When the reaction O-WF5* + glycol → O-WF4(OCH2CH2OH)* + HF (co-reactant's ligand exchange; following O-H* + WF6 → O-WF5* + HF; the grafted W is bonded to one O of the surface) on (101)-oriented alpha-cristobalite SiO2 with a silanol number of 4.9 OH/nm2 (all single silanols) (simulation box cross-sectional area: 1.63 nm2) is calculated with transition-state theory on HSE06-D3(BJ)//r2SCAN+rVV10 (remark: r2SCAN+rVV10 missed its lab check on barriers), the log10 of the rate of crossing the barrier in s⁻¹ (from the gas at 1 Torr, per free site, 200 °C) is -0.8, the log10 of the rate of crossing the barrier in s⁻¹ (from the gas at 1 Torr, per free site, 300 °C) is -1.1, the log10 of the rate of crossing the barrier in s⁻¹ (from the gas at 1 Torr, per free site, 400 °C) is -1.2, the log10 of the rate constant of crossing the barrier in s⁻¹ (from the adsorbed state, 100 °C) is -1.5, the log10 of the rate constant of crossing the barrier in s⁻¹ (from the adsorbed state, 200 °C) is 1.0 and the log10 of the rate constant of crossing the barrier in s⁻¹ (from the adsorbed state, 300 °C) is 2.6.